| compound | symmetry | functional | result | lab value |
|---|---|---|---|---|
| CaTi(SO4)3 | R3c | r²SCAN shifted to the HSE06 gap | refractive index at 589 nm (across c) 1.73; refractive index at 589 nm (along c) 1.74 | - |
| CrGaMg₂N₄ | Pmn2₁ | r²SCAN shifted to the HSE06 gap | refractive index at 589 nm (along a) 3.09; refractive index at 589 nm (along b) 3.07; refractive index at 589 nm (along c) 2.93 | - |
| LaKSiO₄ | Pnma | r²SCAN shifted to the HSE06 gap | refractive index at 589 nm (along a) 1.80; refractive index at 589 nm (along b) 1.77; refractive index at 589 nm (along c) 1.79 | LaKSiO4 (hexagonal): refractive index = 1.867 (at 589 nm, in the basal plane), refractive index = 1.84 (at 589 nm, along c) |
| SnMnSr₂Cl₈ | P2/m | r²SCAN+U+rVV10 shifted to the HSE06 gap | refractive index at 589 nm (at 40° from a) 1.82; refractive index at 589 nm (at 41° from c) 1.86; refractive index at 589 nm (along b) 1.91 | - |